DFT results

The reaction OH* + Si(OH)(OtBu)3 → C12H27O4Si* + H2O (Si(OH)(OtBu)3 = tris(tert-butoxy)(hydroxy)silane) on amorphous SiO2 with 4.1 OH per nm² (1.45 nm² cell, gas at 10 Pa) was studied in transition-state theory on rev-vdW-DF2//r2SCAN+rVV10 (remark: not checked against measurements; one patch of a glass that a learned potential made; the slab has a lower form; with estimated vibrations), where its −k_B d ln k_des/d(1/T) of the gaseous product at 250 °C equals 0.59 eV and its log10 of the rate coefficient for desorption of the gaseous product in s⁻¹ at 250 °C equals 6.5.